Calculated properties

With HSE06, we obtain for RbLiPtF6 (P-31m) (remark: doubtful: it includes the strain energy of another functional's geometry) an energy relative to the ordered P312 structure of 731.9 meV/atom. With WC, we obtain for CuPdAu7 (P-31c) (remark: doubtful: it includes the strain energy of another functional's geometry) an energy relative to the ordered P312 structure of 2.459 meV/atom. Calculations on CsCaBiBr6 (P-31c) with r²SCAN yield an energy relative to the ordered P312 structure of -0.055 meV/atom. Calculations on BaVAsO6 (P-31m) with LDA+U (remark: doubtful: it includes the strain energy of another functional's geometry) yield an energy relative to the ordered P312 structure of -16.36 meV/atom. With optPBE-vdW, we obtain for BaTiRuO6 (P-31m) (remark: doubtful: it includes the strain energy of another functional's geometry) an energy relative to the ordered P312 structure of 56.95 meV/atom. Calculations on BaCuTeO6 (P-31m) with r2SCAN+D3(BJ) (remark: doubtful: it includes the strain energy of another functional's geometry) yield an energy relative to the ordered P312 structure of 259.9 meV/atom. Calculations on ZrTiWTe6 (P-31m) with PET-MAD-S 1.6 (machine-learned potential) (remark: doubtful: it includes the strain energy of another functional's geometry) yield an energy relative to the ordered P312 structure of -5.996 meV/atom. With PBEsol, we obtain for RbPtO6I (P-31c) an energy relative to the ordered P312 structure of 0.002 meV/atom.